Simulation summary

* Tl₃SbSe₃ [R3m]: TPSSh theoretical band gap 1.39 eV
* Pb₂FeWO₆ [Fm3̄m]: v2-sregTM net magnetic moment 0.40 μB/atom